Computed values

Sn₄STe₃ (R3̄m) by PET-OMAD-S (machine-learned potential) (remark: without LO-TO splitting) → highest-frequency Γ mode without LO–TO splitting 180 1/cm
sodium ozonide (NaO₃) (P2₁), -1% [001] uniaxial strain by r2SCAN meta-GGA (remark: doubtful: the differences between the cells may be largely numerical noise or rounding; without LO-TO splitting) → highest-frequency Γ mode without LO–TO splitting 1083 1/cm